First-principles data

- reaction Zr(MeCp)2* → Zr(cyclo[C(CH3)CHCCHCH])(MeCp)* + H* on Al-terminated D023-ZrAl3(110): RPBE//rev-vdW-DF2 (remark: the barrier may be too low, as DFT didn't follow the whole path) activation barrier relative to the adsorbed reactant 0.82 eV
- α-AlF3(11-20), ligand transfer F* + SiHCl(CH3)2 → Cl* + SiHF(CH3)2, which hands Cl to a top Al atom (originally bonded to 5 F), 1.39 nm² cell: ωB97M-V//r2SCAN+rVV10 (remark: not checked against measurements) adsorption energy before reaction (negative if bound) -1.03 eV, reaction energy with products still adsorbed, relative to the separated reactants -0.75 eV
- H-decorated V_O near the interface between SiO$_2$ and the polar GaN surfaces, interface 1, GaN (0001) (Ga face)/amorphous SiO$_2$, d = 5.8 Å into the SiO$_2$: TASK (remark: one site in one model; a metastable level in HSE06; the same calculation in HSE06 missed its lab check) (0/-1) charge transition level above the VBM of GaN 2.39 eV
- diamond cubic Si in Fd-3m, Au on Si's site next to interstitial Fe, charge +1, spin 1, about Cs symmetry, nucleus: Au with 4 Si at 2.33 to 2.49 Å and 1 Fe at 2.59 Å, part of the defect, 2.59 Å from the atom with the most spin: PBEsol on HSE06 geometries (remark: another electronic state than HSE06's; may be spin-contaminated) site spin magnetisation (Voronoi-cell integration) -0.061 electrons
- Si2N2O in Cmc21, Co on Si's site, net spin 6 μB at charge +1 and 5 μB at charge 0: HSE06 hybrid DFT (remark: from an extrapolated curve; such values missed their lab check) lattice relaxation energy in charge state +1, starting from the relaxed structure of charge state 0 0.61 eV, mean number of phonons emitted (Huang–Rhys factor) on relaxing in charge state +1 from the charge 0 geometry 12
- rhombohedral LaAlO$_3$ in R$\bar{3}$c, rhombohedral, vacancy–F defect pair (V$_{La}$–F$_{O}$), lowest-energy configuration for each charge state: DD-r2SCAN (remark: rough, as the host's stress is far from linear; not checked against measurements) relaxation volume for q = -2, E$_F$ at the VBM -0.5 Å^3, V$_{rel}$ (q = -2, E$_F$ = CBM) 2.2 Å^3, dΔE_f/dε for (001) in-plane biaxial strain (positive in tension), q = -2, ε$_F$ = 0 at the VBM 80 meV/%, dE_f/dε for uniaxial stress ∥ [100] (ε > 0 in tension, q = -2, E$_F$ = E$_{VBM}$, min. over orientations) -42 meV/%, maximum strain derivative of the defect formation energy over orientations, uniaxial tension along [100], charge state -2, Fermi level at the VBM 49 meV/%
- 6-atom Co cluster on bare CoSi2(111), ending in a Si-Co-Si trilayer, most stable structure located, not reacted with the substrate: r2SCAN+rVV10 (remark: this method missed its lab check; a larger cell may hold a lower, longer shape; the flat form isn't level) island binding energy per atom with respect to well-separated adatoms (> 0 if bound) -0.72 eV, ΔE for detaching one adatom to infinite separation on the surface -0.52 eV, binding energy per atom relative to free atoms (positive = bound) 4.80 eV, reaction energy for dissociation into adsorbed fragments of 4 and 2 atoms -0.61 eV, reaction energy for dissociation into adsorbed fragments of 3 and 3 atoms -0.80 eV
- the product complex of the gas-phase abstraction Ga(C2H5)3 + NH2 → Ga(C2H4)(C2H5)2 + NH3, doublet: ωB97M-V//ωB97X-D3(BJ) (remark: not checked against measurements) enthalpy minus the summed enthalpies of the isolated reactants, all at 298 K -126.7 kJ/mol
- HfSiO$_4$ in I4$_1$/amd, tetragonal, Hf-site La (La$_{Hf}$), charge +1, spin 1, about C1 symmetry, nucleus: Si with 4 O at 1.60 to 1.65 Å, 1.65 Å from the atom with the most spin, mean of 2 alike: HSE06 hybrid DFT (remark: the defect's images may have set the spin's place) site spin magnetisation (Voronoi-cell integration) -0.008 electrons, s-orbital spin population in the atom's PAW sphere -0.003 electrons, p-orbital spin population in the atom's PAW sphere -0.007 electrons
- B1 MgO, Mg-site Nb (Nb$_{Mg}$), q = 0, S = 3/2, near-Oh symmetry: DD-PBE0 on HSE06 geometries spin population summed over all Mg atoms 0.15 electrons, spin population summed over all Nb atoms 2.22 electrons, spin population summed over all O atoms 0.64 electrons
- orthorhombic (Pca2_1) ZrO$_2$(111) ferroelectric capacitor with Ru(0001) electrodes at zero bias, 6 cation planes thick, hcp Ru strained to fit the film, abrupt single-domain model, polarization counted from cubic fluorite, with 1/2 O removed for each outermost cation at its top interface, at the bottom electrode: PBEsol with a finer k-mesh on r2SCAN+rVV10 geometries (remark: the same calculation in r2SCAN+rVV10 missed its lab check; includes any change in the interface's bonding) ferroelectric modulation of the electron barrier height (polarisation away from minus towards the electrode) -0.23 eV
- wurtzite GaN in P63mc, As on N's site next to F on N's site, net spin 0 μB at charge +2 and 1 μB at charge +1, in a metastable form at charge +2: HISS (remark: one charge is never the lowest (negative U); one vibration describes it poorly; from an extrapolated curve; such values missed their lab check) mean number of phonons emitted (Huang–Rhys factor) on relaxing in charge state +1 from the charge +2 geometry 49
- SiH$_4$* → SiH$_3$* + H* on Si-terminated PtSi(011) (b < a < c) with 5.7 F nm⁻² preadsorbed, lateral cell area: 1.58 nm²: RPBE//rev-vdW-DF2 (remark: the layer has a lower arrangement that the search missed; the surface itself rearranges; counts from the reactant's rearranged layer; any barrier to entering the layer is left out) transition-state level on the energy profile, with the gas-phase reactant as zero 0.99 eV
- the reaction Si2Cl6* → SiCl2SiCl3* + Cl* on Si-terminated C54-TiSi2(111) precovered with 8.8 Cl per nm², 1.36 nm² cell: rev-vdW-DF2 (remark: this method missed its lab check on clean surfaces' barriers; the layer has a lower arrangement that the search missed; the surface itself rearranges; counts from the reactant's rearranged layer; the search may have missed a lower arrangement of the layer; may include a further rebuilding of the surface; it binds differently on the clean surface) coverage-induced shift of the transition-state energy from its clean-surface value, both relative to the gas phase 1.48 eV
- amorphous In-Zn-O with In:Zn = 5:1, O atom (of a hydroxyl; neighbours In at 2.10 Å (which has 4 O), In at 2.29 Å (6 O), In at 2.38 Å (6 O); H at 1.002 Å; 1.0 Å from the defect) at interstitial H (charge +1; as a hydroxyl; nearest metals In at 2.5 Å, In at 2.7 Å, In at 2.8 Å, In at 2.8 Å and In at 2.9 Å), broadening = 1 eV, energy calibrated to expt. ZnO peak: r2SCAN with a full core hole (remark: such values missed their lab check; a learned potential made the glass) O K-edge absorption threshold (taken at a cross-section of 0.25 Mb) 533.07 eV, absorption-weighted mean photon energy ⟨E⟩ at the O K edge from 528 to 548 eV 539.18 eV, E$_{peak}$ (O K-edge XAS, peak 1 of 2) 534.4 eV, hν at the 2nd of 2 O K-edge absorption maxima 539.0 eV
- cubic diamond (C), Zn in an interstitial position (Zn$_{i}$): G0W0@r2SCAN + r2SCAN relaxation energies (remark: a lower state may be missing; not converged with the cell's size; a charge may not be stable; the host's gap may be too narrow; not checked against measurements) ε(2−/−) − E$_v$ 5.34 eV
- rutile TiO$_2$, Ti-site Y (Y$_{Ti}$), charge 0, spin 1/2, about C1 symmetry, nucleus: O with 3 Ti at 1.94 to 2.00 Å, 2.76 Å from the atom with the most spin: DD-PBE0 on HSE06 geometries ¹⁷O Fermi contact term -4.38 MHz, ¹⁷O anisotropic HFCC A$_{aniso}$ (A∥ = A$_{iso}$ + 2A_aniso) -4.46 MHz, site spin magnetisation (Voronoi-cell integration) 0.025 electrons
- MoSi$_2$ in I4/mmm, tetragonal, vacancy-assisted Zr migration, Mo-site substitutional–vacancy pair, vacancy also on the Mo site: optB86b-vdW on r2SCAN geometries (remark: not checked against measurements; an upper bound; activation energies built on it missed their lab check) migration energy in the (001) plane 5.72 eV, maximum saddle-point energy of the dopant-moving jumps, with the lowest dopant–vacancy pair as zero 3.70 eV
- bare (110)-oriented tungsten surface, C atom (bonded to 2 H, C and Si) of intact adsorbed Si(nPr)Cl3, coverage = 0.88/nm2: PBEsol ΔSCF on r2SCAN+rVV10 geometries (remark: not checked against measurements; at best metastable, as a reacted form is lower) core-level C 1s binding-energy shift (relative to C bonded to 2 H, C and Si in gaseous Si(nPr)Cl3, after adding the adsorbate-free surface's work function) -1.08 eV
- Ru(tmm)(CO)$_3$* → Ru(CO)$_3$* + tmm* on Ru(10$\bar{1}$5) precovered with 8.9 O per nm², 1.69 nm² cell, tmm: trimethylenemethane: RPBE//rev-vdW-DF2 (remark: the layer has a lower arrangement that the search missed; the layer rearranges into a higher form than its reference, and a lower one may exist; the search may have missed a lower arrangement of the layer; the clean surface's value is doubtful) coverage-induced shift of the transition-state energy from its clean-surface value, both relative to the gas phase 2.92 eV
- bare monoclinic ZrO$_2$($\bar{1}$11) substrate, ordered monolayer of the carboxylic acid C12H25NO2 (R-COOH → RCOO* + H*, R = 11-aminoundecyl, H* on a surface anion), 2.25 molecules/nm², 1 per cell: optB88-vdW on rev-vdW-DF2 geometries (remark: not checked against measurements) average reaction energy per adsorbate (uncoated surface and gas as reference, negative = favourable) -3.72 eV
- wurtzite ZnO in P6$_3$mc, hexagonal, vacancy–Ga defect pair (V$_{O}$–Ga$_{Zn}$), overall spin moment 0 μB when the defect charge is +3, 1 μB when it is +2, metastable arrangement when it is +2: DD-r2SCAN (remark: one charge is never the lowest (negative U); the pair isn't bound at some charges; such values missed their lab check) lattice relaxation energy in charge state +3, starting from the relaxed structure of charge state +2 1.27 eV, mean number of phonons emitted (Huang–Rhys factor) on relaxing in charge state +3 from the charge +2 geometry 73, effective vibrational energy ħΩ of the charge +3 state along the +3/+2 configuration coordinate 15 meV, effective vibrational energy ħΩ of the charge +2 state along the +3/+2 configuration coordinate 16 meV, free-to-bound emission linewidth at 0 K (hole capture in charge state +2) 0.43 eV
- polar Pca2₁ phase of Hf$_{0.5}$Zr$_{0.5}$O$_2$ with 12.5 cat.% Gd and compensating vacancies on 3.12% of O sites, polar-phase (001) in-plane lattice, ε$_∥$ = +2%, this phase in its lowest-energy epitaxial orientation, single quasirandom Hf$_{14}$Zr$_{14}$Gd$_4$O$_{62}$ supercell: HSE06 on r2SCAN+rVV10 geometries (remark: not checked against measurements; 4f levels left out) highest occupied level relative to that of the polar Pca2_1 film, aligned at the anions -0.02 eV, CBO with respect to the polar Pca21 film, aligned at the anions 0.04 eV
- reaction In(CH$_3$)$_3$(g) + Si$_2$Cl$_6$(g) → In(SiCl$_3$)(CH$_3$)$_2$(g) + SiCl$_3$CH$_3$(g): PBE0-D3(BJ)//ωB97X-D3(BJ) (remark: not checked against measurements) ΔH of reaction at 298 K -79.1 kJ/mol